DFT results

PET-MAD-S 1.6 (machine-learned potential) run on Al2AuTi3 (Cmmm, orthorhombic) finished: lowest Γ-point phonon frequency excluding acoustic modes (imaginary reported as negative) = 130.3 cm-1
PBEsol run on GaPdRu2Sc4 (R-3m, rhombohedral) finished: DOS near E_F (about ±0.4 eV) = 0.512 states/eV per atom
r2SCAN run on AlO8ScV2 (I-4m2, tetragonal) finished: volume = 11.0 Å3/atom
HSE06 run on HfAs (R3m), Zr substituting for Hf (site 2 of 2), 1 in 14 finished: substitution energy E_sub = -0.45 eV
HSE06 run on (100)-oriented CaHfIr surface (P4/nmm, tetragonal), t_film = 6.7 Å finished: theoretical E_gap = 0.00 eV
r2SCAN run on Ir7Rh (Fm-3m, cubic), neutral Rh-site vacancy, 32-atom simulation cell, Rh-rich chemical potentials (remark: doubtful) finished: energy of formation = 1.84 eV
PBEsol run on (010)-oriented MoNbP3Ta surface (Amm2, orthorhombic), t_film = 9.8 Å (remark: doubtful: the cells may differ in a second way, such as a distortion that only some of them made, so their differences needn't come from the stated change) finished: work function φ = 4.33 eV
r²SCAN+SOC run on Sr3AsBi (Pmmn), (100) surface, 9.6 Å film (remark: doubtful: it includes the strain energy of another functional's geometry) finished: surface energy σ = 0.71 J m-2
rVV10 run on HfS2Se2Sn (C2/m, monoclinic), P-for-S substitution (next to 3 Sn), 1 in every 8 substituted (remark: doubtful: it relaxed to a cell whose proportions differ from the given one's by over 8%) finished: net spin magnetization integrated over the cell = 0.937 Bohr magnetons, largest on-site spin moment = 0.246 Bohr magnetons
r2SCAN run on Ti3SiC (Cmcm), Mn substituting for Ti (14-fold site), 1 in 18 finished: DOS near E_F (about ±0.4 eV) = 0.563 states/eV per atom, near-E_F spin polarization = 0.93 %, net spin magnetization integrated over the cell = 2.639 Bohr magnetons, largest on-site spin moment = 2.927 Bohr magnetons
PBEsol run on Ti4Co3Pd (R-3m), neutral Co-on-Pd antisite, 32-atom cell, from the pure elements finished: energy of formation = 0.03 eV
DD-PBE0 run on Rb2PoBr6 (I4/m) finished: theoretical maximum gap around the Fermi energy = 4.666 eV, theoretical E_LUMO − E_HOMO = 4.666 eV
HSE06 run on Ca4Hf4O11 (Pm), Nb substituting for Hf (6-fold site), 1 in 8 finished: a-axis lattice constant = 5.585 Å, cell parameter along the b axis = 7.968 Å, lattice parameter c = 5.704 Å, avg. dopant–NN distance (6 neighbors) = 2.055 Å, relative change in volume per atom = -0.530 %
r2SCAN run on Ti4CoZn3 (P4/mmm) finished: DOS near E_F (about ±0.2 eV) = 0.691 states/eV per atom, polycrystalline shear modulus in the Voigt-Reuss-Hill approximation = 31.53 GPa, Young's modulus (Voigt–Reuss–Hill average) = 87.91 GPa, C11 = 180.6 GPa, C12 = 119.8 GPa, C13 = 122.9 GPa
N12 run on (311)-oriented L12-ordered Fe3Pt surface, t_film = 6.6 Å (remark: doubtful: it includes the strain energy of another functional's geometry) finished: surface energy σ = 2.43 J m-2
WC run on Ag2Cr2O7 (P-1), Pb substituting for Ag (5-fold site), 1 in 8 finished: net spin magnetization integrated over the cell = 1 Bohr magnetons, largest on-site spin moment = 0.655 Bohr magnetons